Computed values

Within r2SCAN meta-GGA, LaCu2In (Fm-3m) (non-spin-polarized) is found to have a density of 7.86 g/cm³, a cohesive energy of 3.82 eV/atom and a states at Fermi level of 0.353 per eV per atom.

Within GGA-PBEsol, TiV2 (I4/mmm) is found to have a density of 5.85 g/cm³, an energy above competing phases of 42 meV/atom and a states at Fermi level of 1.48 per eV per atom.

GeVTe6 (C2/m) was studied in r²SCAN+rVV10, where its density equals 6.24 g/cm³, its energy above competing phases equals 31 meV/atom and its cohesive energy equals 3.17 eV/atom.

Ta2NbS6 (C2/m) was studied in r2SCAN meta-GGA, where its density equals 5.68 g/cm³, its energy above competing phases equals 20 meV/atom, its cohesive energy equals 5.64 eV/atom and its states at Fermi level equals 0.34 per eV per atom.

Co4Pt (I4/m) was studied in r²SCAN+rVV10, where its density equals 12.19 g/cm³, its energy above competing phases equals 59 meV/atom, its cohesive energy equals 5.25 eV/atom and its states at Fermi level equals 0.93 per eV per atom.

Ba3Sb2S7 (P1) was studied in r²SCAN+rVV10, where its density equals 3.95 g/cm³, its energy above competing phases equals 103 meV/atom and its cohesive energy equals 4.18 eV/atom.

Within r²SCAN+rVV10, Ca16Mg7TiBi16 (P1) is found to have a density of 5.65 g/cm³, an energy above competing phases of 18 meV/atom and a cohesive energy of 3.21 eV/atom.

ZnTiN2 (I-42d) was studied in r2SCAN meta-GGA, where its density equals 4.91 g/cm³, its energy above competing phases equals 11 meV/atom and its cohesive energy equals 4.99 eV/atom.